Simulation summary

AgCa2O6I [R3, No. 146] was studied in r2SCAN-L (remark: doubtful), where its hole mass (harmonic mean over directions) equals 4.332 m_e.